{"formula": "reaction Rh(MeCp)(chd)* → Rh(cyclo[CH2CHCHCHCHCH])(MeCp)* + H* on Rh(111) precovered with 7.6 CO per nm²", "case": "1.57 nm² cell, chd: 1,3-cyclohexadiene", "xc": "rev-vdW-DF2", "remark": "the barrier may be too high, as the path starts above the reactants' lowest state", "d(C–H) at the transition state for the bond being cleaved [Å]": 1.58, "magnitude of the TS imaginary frequency with the slab atoms held fixed [cm⁻¹]": 563, "net charge on the adsorbate at the saddle point (Bader partitioning) [e]": 0.84, "ZPE difference between transition state and initial state [eV]": -0.10}
{"formula": "amorphous multicomponent oxide with In, Ga and Zn cations in a mole ratio of 2:3:1", "case": "O atom (bonded to 3 Ga; to 1 In and 3 Ga without the defect; 2.92 Å from the defect) at an O vacancy (charge +2; the missing O was bonded to 2 In and 1 Ga; nearest metals In at 2.1 Å, In at 2.4 Å, Ga at 2.8 Å, Ga at 3.1 Å and Zn at 3.3 Å)", "xc": "r2SCAN meta-GGA", "remark": "not checked against measurements; a learned potential made the glass; includes a lasting rearrangement of the glass; without the cell's charged background, about 0.2 eV higher per unit of positive charge; with the core hole its sign may differ", "initial-state O 1s core-level shift (CLS) from the mean O binding energy in the defect-free film [eV]": 0.37, "O 1s binding energy shift in the initial-state approximation, relative to the same atom without the defect [eV]": -0.14}